Simulation summary

Cd₄S₂SeTe (P3m1), P3m1 ordered phase, 20% dissimilar pairs
functional: DFT (PBEsol)
total energy with respect to the P3m1 configuration with 40% unlike-atom pairs: -1.722 meV atom⁻¹

Ga2TeSe (P-6m2), P-6m2 order with 30% unlike pairs
functional: DFT-LDA
remark: doubtful: it includes the strain energy of another functional's geometry
total energy with respect to the P3m1 configuration with 40% unlike-atom pairs: -0.509 meV atom⁻¹

TaNbC (P3m1), P3m1 ordered phase, 30% dissimilar pairs
functional: MACE-MPA-0 (machine-learned potential)
total energy with respect to the P3m1 configuration with 40% unlike-atom pairs: 0.580 meV atom⁻¹

SnSSe (P3m1), P3m1 ordered phase, 20% dissimilar pairs
functional: r²SCAN+D3(BJ)
total energy with respect to the P3m1 configuration with 40% unlike-atom pairs: -0.108 meV atom⁻¹

Ga₂InAlP₄ (P3m1), P3m1 ordered phase, 30% dissimilar pairs
functional: DFT (PBEsol)
total energy with respect to the P3m1 configuration with 40% unlike-atom pairs: -1.386 meV atom⁻¹

Sn₂S₂SeTe (P3m1), P3m1 ordered phase, 20% dissimilar pairs
functional: PBEsol+D3
remark: doubtful: it includes the strain energy of another functional's geometry
total energy with respect to the P3m1 configuration with 40% unlike-atom pairs: 1.335 meV atom⁻¹

InY₂AlN₄ (P3m1), P3m1 ordered phase, 10% dissimilar pairs
functional: DFT-LDA
remark: doubtful: it includes the strain energy of another functional's geometry
total energy with respect to the P3m1 configuration with 40% unlike-atom pairs: -12.69 meV atom⁻¹

MgCdZn₂O₄ (P3m1), P3m1 ordered phase, 30% dissimilar pairs
functional: TPSS
remark: doubtful: it includes the strain energy of another functional's geometry
total energy with respect to the P3m1 configuration with 40% unlike-atom pairs: 1.531 meV atom⁻¹

Mg₂CdZnO₄ (P3m1), P3m1 ordered phase, 10% dissimilar pairs
functional: MACE-MPA-0+D3(BJ) (machine-learned potential)
total energy with respect to the P3m1 configuration with 40% unlike-atom pairs: 6.286 meV atom⁻¹

Cd4SSe2Te (P3m1), P3m1 order with 30% unlike pairs
functional: Stillinger-Weber (force field)
total energy with respect to the P3m1 configuration with 40% unlike-atom pairs: 0.117 meV atom⁻¹

NbMoSe2S2 (P3m1), P3m1 order with 20% unlike pairs
functional: r²SCAN+D3(BJ)-ATM+SOC
remark: doubtful: it includes the strain energy of another functional's geometry
total energy with respect to the P3m1 configuration with 40% unlike-atom pairs: -9.124 meV atom⁻¹

MgCd₂ZnS₄ (P3m1), P3m1 ordered phase, 30% dissimilar pairs
functional: DFT (PBEsol)
total energy with respect to the P3m1 configuration with 40% unlike-atom pairs: 0.533 meV atom⁻¹